DFT results

first intermediate in the aqueous cleavage of the Si-N bond of Si(NH2)F2-NHSiH3 (a cluster model of silicon nitride) by HF with H3O⁺, 3 further explicit waters, etchant at 1 mol/L, its parts already together, associative path; at this point: adduct by ωB97M-V/SMD//B3LYP-D4 -> Si-N Wiberg bond order (bond to the leaving group) 0.81, intrinsic atomic orbital (IAO) charge on the Si center 1.93 e, leaving-nitrogen IAO charge -1.19 e, Wiberg bond order of the new Si–O bond 0.57
gas-phase reaction Ru(C5Me5)2 → Ru(C5Me5) + C5Me5 by ωB97M-V//PBE0-D3(BJ) (remark: not checked against measurements) -> DH_298 (bond dissociation enthalpy) 594.0 kJ mol⁻¹, ΔrG (298 K, 1 bar) 510 kJ mol⁻¹, ΔrG (500 K, 1 bar) 453 kJ mol⁻¹, ΔrG (700 K, 1 bar) 398 kJ mol⁻¹
amorphous In-Ga-Zn-O (In:Ga:Zn = 3:1:2), In atom (bonded to 6 O; to 5 O without the defect; 3.85 Å from the defect) at an O vacancy holding one H (charge -1; as H on metal; the missing O was bonded to 2 In and 2 Zn; nearest metals In at 1.3 Å, In at 1.7 Å, In at 2.8 Å, Zn at 3.8 Å and Ga at 3.8 Å) by r²SCAN (remark: such values missed their lab check, which had only other elements; a learned potential made the glass; metals trap two of the electrons, and in HSE06 such forms are almost never as stable as charge +1) -> ¹¹⁵In quadrupole coupling C_Q (eQV_zz/h) 184 MHz, quadrupolar asymmetry parameter ηQ 0.81
OH-terminated α-cristobalite SiO2(101), 4.9 single SiOH/nm², reaction Hf-O-H* + ZrCl4 → Hf-O-ZrCl3* + HCl (next cycle's ligand exchange; following O-H* + HfCl4 → O-HfCl3* + HCl and then O-HfCl3* + H2O → O-HfCl2(OH)* + HCl and then O-HfCl2(OH)* + H2O → O-HfCl(OH)2* + HCl and then O-HfCl(OH)2* + H2O → O-Hf(OH)3* + HCl; the grafted Hf is bonded to one O and one OH of the surface), 1.63 nm² cell by RPBE//r2SCAN+rVV10 (remark: not checked against measurements) -> energy change on going from the separated reactants to the separated products 0.10 eV, energy change from the separated reactants to the separated products, at the energetically preferred site found 0.00 eV, E(adsorbed products) − E(separated reactants), before desorption 0.44 eV, E_des of the gaseous product -0.33 eV
gas-phase dissociative ionization e⁻ + Zr(NMe2)(OH)2 → Zr(NMe2)(OH)⁺ + OH + 2 e⁻ by ωB97M-V//ωB97X-D3(BJ) (remark: not checked against measurements) -> thermochemical threshold at 0 K 11.35 eV
saddle point for gas-phase formation of SiCl3SiClF2 from SiCl4 and SiF2 by insertion, singlet path by ωB97X-D3(BJ) -> breaking Si–Cl bond length 2.18 angstrom, bond order (Mayer) of the Si–Cl bond undergoing cleavage 0.85, Si···Si distance (forming bond) 2.49 angstrom, MBO(Si–Si) for the bond being formed 0.68, bond-forming Si···Cl distance 2.44 angstrom, Mayer bond order (MBO) of the Si–Cl bond being formed 0.51
N on O's site in amorphous InGaZnO4 of low density (5.53 g/cm³), mean over sites, Fermi level at the conduction band minimum, against ½N2 and ½O2 by DD-PBE0 (remark: a learned potential made the glass; not checked against measurements, and a related check on crystals missed) -> energy required to form the defect in charge state +1 6.01 eV, energy required to form the defect in charge state -1 3.36 eV
fluorinated w-ZnO(10-10) (11.9 F/nm²), reaction Zn* + F* + SiH4(g) → ZnH* + SiH3F(g) at a top Zn atom (originally bonded to 4 F and 1 O), 1.34 nm² cell by HSE06-D3(BJ)//r2SCAN+rVV10 (remark: not checked against measurements; a state may be metastable; the surface is metastable, as it has a lower form) -> reaction energy of the ligand's uptake -0.09 eV